Simulation summary

harmonic transition-state theory on RPBE//rev-vdW-DF2 predicts that the reaction MoCp(NO)* → Mo(NO)* + (Cp)* on Mo(110) (remark: a ligand is bound by another atom than usual; the path may rise further; only an estimate, as no saddle converged) has a base-10 logarithm of the per-site reverse rate constant in s⁻¹ at 300 °C and unit coverages of 7.5. r2SCAN on HSE06 geometries predicts that an aluminum substitutional on silicon paired with copper in an interstitial position in low quartz (SiO2) (q = -1, S = 1/2, approximately C2 symmetry) (remark: this charge is never the stable one) has a total spin-up minus spin-down population of the Al atoms of 0.00 electrons, a total spin-up minus spin-down population of the Cu atoms of 0.32 electrons, a total spin-up minus spin-down population of the O atoms of 0.45 electrons and a total spin-up minus spin-down population of the Si atoms of 0.22 electrons. DFT (r2SCAN) predicts that antipolar orthorhombic (Pbca) Hf0.5Zr0.5O2 doped with 6.25 cat.% Ti (stress-free, Hf15Zr15Ti2O64 SQS supercell, one configuration) (remark: not checked against measurements) has an energy difference from the polar Pca2_1 phase, E − E(Pca2_1) of -8.9 meV per formula unit. r2SCAN+rVV10 predicts that benzotriazole adsorbed on Si(100)-(2×1), with one OH and one H on each dimer, and every OH on the same side of the row (molecular adsorption, coverage 0.85 nm⁻²) (remark: not checked against measurements) has an Ead (negative values indicate attraction to the surface) of -0.91 eV. scalar-relativistic CCSD(T) gives an isolated neutral Mg–Cs atom pair (b = 0 trajectory on the lowest electronic state found, as a function of relative translational energy) (remark: not checked against measurements) a turning-point distance for a collision energy of 1000 eV of 0.541 Å and a turning-point distance for a collision energy of 3000 eV of 0.3619 Å. LAK on r2SCAN geometries predicts that a Ga atom (bonded to 4 O; 3.50 Å from the defect) at an O vacancy (charge +2; the missing O was bonded to 3 Ga; nearest metals Ga at 2.3 Å, Ga at 2.4 Å, Ga at 2.7 Å, Ga at 3.0 Å and Ga at 3.3 Å) in amorphous form of Ga2O3 (remark: such values missed their lab check; a learned potential made the glass) has a quadrupole interaction constant C_Q of the ⁷¹Ga nucleus of 31.9 MHz. hybrid DFT (HSE06) gives O-vacancy defect near the interface of an amorphous Al2O3 film on amorphous InGa3Zn2O8 (a-Al2O3 side, 1.2 Å from interface 1, local coordination 2 Al + 1 Ga) (remark: one site in one model; shallow levels aren't counted; a nearby site is lower; a lower state of another sort isn't counted; includes a wider rearrangement of the stack; a lower structure may be missing) a Fermi-level-independent charge state in the band gap of amorphous InGa3Zn2O8 of 2 e. DFT (r2SCAN) gives an ordered alloy with Al on 1 of 4 Ga sites in GaAs (F-43m) (neutral Ga3AlAs4 cell of symmetry P-43m, in tension along [111], other stresses relaxed) (remark: not checked against measurements; earlier instabilities weren't tested) a theoretical tensile strength, taken at the first true-stress peak of 13.4 GPa, an ε_eng at peak tensile stress of 15 % and a change in ideal tensile strength relative to the pure host of 2.2 %.